Simulation summary

| compound | space group | method | result |
|---|---|---|---|
| ThLa2SrN4 | Fmm2 | r2SCAN meta-GGA | computed Eg 0.92 eV |
| Mn8VHf3 | Cm | r2SCAN meta-GGA | Drude plasma frequency 1.95 eV; rms band velocity at the Fermi level 1.92 ×10⁵ m/s; bulk resistivity × electron mean free path 26.6 ×10⁻¹⁶ Ω m²; smallest intraband plasma frequency 1.62 eV; max. plasma freq. 2.23 eV; product of resistivity and electron mean free path along the most favourable axis 20.7 ×10⁻¹⁶ Ω m² |
| sodium hexafluorophosphate | Fm-3m | HSE06 hybrid DFT | computed minimum direct energy gap 9.80 eV; computed band-gap energy (incl. SOC) 9.79 eV |
| Ta2S3 | P21/m | r2SCAN meta-GGA | DOS at the Fermi level (SOC included) 0.43 per eV per atom; atomization energy per atom with SOC 5.91 eV/atom |
| Lu3NbO7 | P-1 | r2SCAN meta-GGA | B0 170 GPa |
| BiZr2Sb2 | P4/mbm | r2SCAN meta-GGA | computed band-gap energy (incl. SOC) 0.00 eV |
| Au5ZnGa | Cmcm | r2SCAN meta-GGA | N_5d(EF) of Au in states/(eV·Au atom) 0.079; N_3d(EF) of Zn in states/(eV·Zn atom) 0.005; N_4s(EF) of Ga in states/(eV·Ga atom) 0.10; N_4p(EF) of Ga in states/(eV·Ga atom) 0.47 |
| Ba6Rb2Sb5HO | I4/mcm | r2SCAN+rVV10 shifted to the HSE06 gap | refractive index for 589 nm light polarised normal to the c axis 3.38; nc(589 nm) 2.93 |
| Pr8B7Cl7 | P-1 | r2SCAN meta-GGA | N_5d(EF) of Pr in states/(eV·Pr atom) 0.50; N_2p(EF) of B in states/(eV·B atom) 0.098; N_3p(EF) of Cl in states/(eV·Cl atom) 0.026 |
| BaK2I4 | C2/m | r2SCAN+rVV10 | magnitude of CQ(Ba) 31.9 MHz; max. NQR freq. (Ba) 16.8 MHz |
| Au10Pt2Sr | Fmmm | r2SCAN meta-GGA | ρλ along the worst axis 24.1 ×10⁻¹⁶ Ω m² |
| Zn6CuCa2 | P-3m1 | r2SCAN meta-GGA | second-order elastic constant C11 92.3 GPa; second-order elastic constant C12 38.3 GPa; second-order elastic constant C13 55.0 GPa; second-order elastic constant C33 89.2 GPa; second-order elastic constant C44 29.2 GPa; second-order elastic constant C14 24.2 GPa |